Task: estimate the PBEsol on HSE06 geometries result for vanadium (V, which isn't a vacancy) on Al's site in wurtzite AlN (P63mc) (charge +1, spin 1/2, about Cs symmetry, nucleus: Al with 4 N at 1.87 to 1.92 Å, 3.15 Å from the atom with the most spin, mean of 2 alike) (remark: not a gapped ground state in this method; sensitive to the k-mesh).
Answer: quadrupole coupling eQVzz/h of ²⁷Al 3.71 MHz and net spin on the atom (in its Voronoi cell) 0.005 electrons

Q: What does PBEsol on HSE06 geometries give for C on Al's site next to Ga on Al's site in alpha-Al2O3 (R-3c) (charge +2, spin 1/2, about C1 symmetry, nucleus: Al with 6 O at 1.83 to 1.97 Å, 1.86 Å from the atom with the most spin)?
A: The quadrupole coupling eQVzz/h of ²⁷Al is -2.79 MHz and the net spin on the atom (in its Voronoi cell) is -0.004 electrons.